DFT results

## trigonal Fe5Pb (P-3m1, no. 164)
r2SCAN meta-GGA results
E_form: 0.22 eV atom⁻¹

## Co2NiPd (P4/nmm)
MS1 results
density of electronic states g(E) within roughly 0.2 eV on either side of the Fermi level: 0.637 states/eV per atom
spin polarisation in the vicinity of the Fermi level: -47.34 %
largest local spin magnetic moment μ_spin: 1.997 μB

## cubic WCu12 (Im-3, no. 204)
optB88-vdW results
remark: doubtful: it includes the strain energy of another functional's geometry
E_form: 0.29 eV atom⁻¹

## Kr (P63/mmc)
SCAN0 results
calculated direct band gap: 9.785 eV
experiment: Kr (solid, Fm-3m): band gap = 11.7 eV (20 K, optical absorption)